[OFR2] Pt3Al (I4/mcm), antimony replacing aluminum (SbAl), 1 in 8 (remark: doubtful: it includes the strain energy of another functional's geometry): substitution energy = 2.01 eV